Simulation summary

silicon-I, (Pt_Si–S_Si) defect complex, total magnetic moment 1 μB for q = +1 and 2 μB for q = 0
functional: r2SCAN
remark: the spin is unsure; from an extrapolated curve; such values missed their lab check
lattice relaxation energy in charge state +1, starting from the relaxed structure of charge state 0: 0.09 eV
dimensionless Huang–Rhys coupling constant S for the defect relaxing in charge state +1 from its charge 0 geometry: 4.1

4H-silicon carbide, (B_C–v_Si) defect complex, hk configuration, Si(h) and C(k) sites, total magnetic moment 2 μ_B for q = -1 and 1 μ_B for q = -2
functional: HSE06
remark: the same atoms are lower as another defect; such values missed their lab check
lattice relaxation energy in charge state -1, starting from the relaxed structure of charge state -2: 0.33 eV
dimensionless Huang–Rhys coupling constant S for the defect relaxing in charge state -1 from its charge -2 geometry: 5.2
energy of the effective phonon mode at charge -1, 1D configuration coordinate for the -1/-2 transition: 55 meV
lattice relaxation energy in charge state -2, starting from the relaxed structure of charge state -1: 0.34 eV
dimensionless Huang–Rhys coupling constant S for the defect relaxing in charge state -2 from its charge -1 geometry: 4.9
energy of the effective phonon mode at charge -2, 1D configuration coordinate for the -1/-2 transition: 59 meV